Calculated properties

At the DFT-r2SCAN level, monoclinic K3Sr2RuO6 (C2/m) shows an energy separation to the next valence band of the same spin of 0.00 eV.
According to DFT-r2SCAN, KHgBe2F8 (C2/m) has an energy separation to the next valence band of the same spin of 0.13 eV.
According to DFT-r2SCAN, monoclinic Ca2Cu(PO4)2 (C2/m) has an energy separation to the next valence band of the same spin of 0.54 eV.
According to r2SCAN+rVV10, monoclinic AgMnInTe3 (Cm) has an energy separation to the next valence band of the same spin of 0.17 eV.
According to DFT-r2SCAN, rhombohedral AgCrSe2 (R-3m) has an energy separation to the next valence band of the same spin of 0.00 eV.
According to r2SCAN+U, rhombohedral Fr2KV3F12 (R-3) has an energy separation to the next valence band of the same spin of 0.00 eV.
According to r2SCAN+rVV10, monoclinic Rb3YNp2Te6 (C2/m) has an energy separation to the next valence band of the same spin of 0.10 eV.
At the r2SCAN+U level, triclinic Na3CoO3 (P-1) shows an energy separation to the next valence band of the same spin of 0.08 eV.